## clean Mo(110), C atom (bonded to 2 H and 2 C) of intact adsorbed (2,4-dimethylpentadienyl)(ethylcyclopentadienyl)ruthenium, coverage 0.89 per nm²
r2SCAN on r2SCAN+rVV10 geometries results
remark: partly dissociated, with a bond stretched by over 18%
Bader electron gain ΔN of the adsorbate in response to core ionization (overestimates the transferred charge): 0.63